{"compound": "cyclo[CH(SiH2)CHCHCHCH] adsorbed on Ni-terminated δ-Ni2Si(100) (axes b < a < c)", "method": "rev-vdW-DF2", "smallest bond length between Si of the adsorbate and Ni of the surface [Å]": 2.27, "shortest bond from adsorbate Si to surface Si [Å]": 2.83, "smallest bond length between H of the adsorbate and Ni of the surface [Å]": 1.66, "smallest bond length between C of the adsorbate and Ni of the surface [Å]": 2.08, "d_Si–H of the adsorbed species [Å]": 1.65, "d_Si–C of the adsorbed species [Å]": 1.93}